Computed values

We ran r2SCAN on Zr3CoNiRhAl3 (P-6, #174) and found that its magnetisation is 0.050 T and its spin polarisation at Fermi level is 12 %.
When Y5ScSe6 (C2/m, #12) is calculated with r2SCAN, the field gradient Vzz (Sc) is 0.27 ×10²¹ V/m², the field gradient's asymmetry (Sc) is 0.12, the quadrupole coupling size (Sc) is 1.42 MHz and the highest NQR line (Sc) is 0.304 MHz.
We ran r2SCAN+U on Ce4SiBr6 (Pbam, #55) and found that its electrons per atom (filled shells, Ce 5d) is 1.9, its band centre from the Fermi level (filled shells, Ce 5d) is -3.16 eV, its electrons per atom (filled shells, Ce 4f) is 1.2, its band centre from the Fermi level (filled shells, Ce 4f) is -1.40 eV, its electrons per atom (filled shells, Si 3p) is 3.0 and its band centre from the Fermi level (filled shells, Si 3p) is -1.70 eV.
When Ag2SnAsS4 (P1, #1) is calculated with r2SCAN, the interband ε2 (0.5 eV) is 18, the interband ε2 (0.75 eV) is 11, the interband ε2 (1 eV) is 5.9, the interband ε2 (1.25 eV) is 4.5, the interband ε2 (1.5 eV) is 4.0 and the interband ε2 (2 eV) is 5.6.
When Sn3Sb4 (R-3m, #166) is calculated with HSE06, the calculated band gap with spin-orbit coupling is 0.00 eV.
When NaMgUCl6 (P-31c, #163) is calculated with r2SCAN+U, the net moment is 0.33 μB per atom.
We ran r2SCAN on TaRhPtCu (I-4m2, #119) and found that its mean Bader charge (Ta) is 1.64 e, its mean Bader charge (Rh) is -0.60 e, its mean Bader charge (Pt) is -1.07 e and its mean Bader charge (Cu) is 0.03 e.
When BaYPd2Ga2 (P-3m1, #164) is calculated with r2SCAN, the electrons per atom (filled shells, Ba 5p) is 5.9, the band centre from the Fermi level (filled shells, Ba 5p) is -13.84 eV, the electrons per atom (filled shells, Y 4d) is 2.1, the band centre from the Fermi level (filled shells, Y 4d) is -2.70 eV, the electrons per atom (filled shells, Pd 4d) is 9.3 and the band centre from the Fermi level (filled shells, Pd 4d) is -3.24 eV.
When La3Rh2Al9 (Immm) is calculated with r2SCAN, the electrons per atom (filled shells, La 5d) is 2.4, the band centre from the Fermi level (filled shells, La 5d) is -2.25 eV, the electrons per atom (filled shells, La 4f) is 0.2, the band centre from the Fermi level (filled shells, La 4f) is -1.54 eV, the electrons per atom (filled shells, Rh 4d) is 8.4 and the band centre from the Fermi level (filled shells, Rh 4d) is -2.59 eV.
When FeAl5 (Pmma) is calculated with r2SCAN, the mean Bader basin volume (Fe) is 28.1 Å³ and the mean Bader basin volume (Al) is 12.5 Å³.
When Sc6Ir2O (P21/c, #14) is calculated with r2SCAN, the states at the Fermi level per eV per atom of its element (Sc 3d) is 0.79, the states at the Fermi level per eV per atom of its element (Ir 5d) is 0.22 and the states at the Fermi level per eV per atom of its element (O 2p) is 0.027.
We ran r2SCAN with spin–orbit coupling on Cs3Sr2PbBr9 (P-3m1) and found that its valence spin splitting is 0.00 meV, its valence spin splitting coefficient α is 0.00 eV Å, its conduction spin splitting is 0.00 meV and its conduction spin splitting coefficient α is 0.00 eV Å.